Simulation summary

The fluorine interstitial complexed with the hydrogen interstitial (F_i–H_i) in baddeleyite-type HfO2 (M_tot = 1 μ_B at q = -1, M_tot = 0 μ_B at q = -2, metastable state at q = -2) was studied in HSE06 (remark: one charge is never the lowest (negative U); the pair isn't bound at some charges; one charge would lose its carrier to a band), where its mass-weighted displacement ΔQ between the charge states (-1/-2) equals 2.12 amu^½ Å and its largest displacement of an atom between the charge states (-1/-2) equals 0.13 Å. Within r2SCAN, interstitial C in alpha-quartz SiO2 (P3221) (net spin 1 μB at charge -1 and 0 μB at charge -2) is found to have a mass-weighted displacement ΔQ between the charge states (-1/-2) of 1.91 amu^½ Å and a largest displacement of an atom between the charge states (-1/-2) of 0.18 Å.